Simulation summary

The reaction SnH3* → SnH* + H2(g) (elimination from an adsorbed fragment; the group's H leaves with one of its own H atoms) at two bonded surface atoms (Ge-SnH3 and Ge-H) on otherwise hydrogen-terminated Ge(110) surface (surface supercell of 1.36 nm²) was studied in rev-vdW-DF2//r2SCAN+rVV10 (remark: not checked against measurements; the surface rearranged as it relaxed), where its reaction energy including product desorption equals 0.18 eV, its energy of reaction to the adsorbed products (desorption not included) equals 0.13 eV and its energy needed to release the adsorbed product into the gas phase equals 0.05 eV.

Within transition-state theory on r2SCAN+rVV10, the reaction [C4H9S]* + Hf(NMe2)4 → NMe2* + [C4H9S]Hf(NMe2)3 (Hf(NMe2)4 = tetrakis(dimethylamido)hafnium) at a full inhibitor layer of butanethiol (bound by BuSH + OH* → C4H9S* + H2O; 3.0 per nm²), less one molecule per cell, on hydroxylated m-ZrO₂(-111), bridging OH coverage 4.5 nm⁻² (surface cell area 1.33 nm², p = 10 Pa) (remark: not checked against measurements; no saddle was found; the adsorbed product is only the whole precursor, with a bridging ligand; the products lie above the transition state; with estimated vibrations) is found to have a log10 of the net turnover frequency in s⁻¹ at 150 °C, neglecting competing reactions of -4.9, a log10 of the net turnover frequency in s⁻¹ at 250 °C, neglecting competing reactions of -3.4 and a log10 of the net turnover frequency in s⁻¹ at 350 °C, neglecting competing reactions of -2.3.

Within transition-state theory on RPBE with r2SCAN+rVV10's prefactor, an isolated Mo adatom at an Bi-alloyed close-packed step edge on Mo(110) (Bi in alternate edge sites) (remark: the same calculation in r2SCAN+rVV10 missed its lab check on barriers; the adatom is metastable, as it's lower once it enters or rearranges the surface; the added element's arrangement is assumed) is found to have a per-path rate constant for adatom hopping on the terrace at 25 °C of 2600 s⁻¹, a per-path rate constant for adatom hopping on the terrace at 100 °C of 160000 s⁻¹, a per-path rate constant for adatom hopping on the terrace at 250 °C of 1.7e+07 s⁻¹ and a per-path rate constant for adatom hopping on the terrace at 400 °C of 2.3e+08 s⁻¹.

Within ωB97M-V//r2SCAN+rVV10, InMe3 adsorbed on bare AlN(10-10) (coverage 1.08 per nm², intact) (remark: not checked against measurements; partly dissociated, with a bond stretched by over 18%; at best metastable, as a reacted form is lower in r2SCAN+rVV10) is found to have an adsorbate binding energy Eb (more negative = stronger binding) of -2.53 eV.

Within ωB97M-V//ωB97X-D3(BJ), the reaction TeOCl₂⁺(g) → TeOCl⁺(g) + Cl(g) (remark: not checked against measurements) is found to have a 0 K dissociation energy of 1.59 eV.

Within r2SCAN+rVV10, an O atom (bonded to C and Hf; accepting an H bond from O; one of 4 alike) of intact adsorbed Hf(OMe)4 on α-cristobalite SiO₂(101) with 4.9 Q³ silanols/nm² (adsorbed at an areal density of 0.61/nm²) is found to have an oxygen–carbon bond length of 1.42 Å, an oxygen–hafnium bond length of 2.05 Å, an acceptor···H separation in the H bond accepted from O–H of 1.51 Å and a height relative to the topmost heavy atom of the surface before adsorption of 1.1 Å.

SrAg5 (P6/mmm) was studied in RPBE (remark: not checked against measurements), where its (ρ₀λ)_a, constant mean free path equals 16.2 ×10⁻¹⁶ Ω m², its product of bulk resistivity and electron mean free path for current along c, with constant mean free path equals 8.64 ×10⁻¹⁶ Ω m² and its (ρ₀λ)_avg, average over transport directions, constant mean free path equals 12.6 ×10⁻¹⁶ Ω m².

Within B2GP-PLYP-D3(BJ)//ωB97X-D3(BJ), dissociative ionization of gaseous AlH(OSiH₃) by electron impact to give AlH, rearranged SiH₃O⁺ and 2 outgoing electrons (remark: not checked against measurements) is found to have an Eth (thermochemical, 0 K) of 10.54 eV.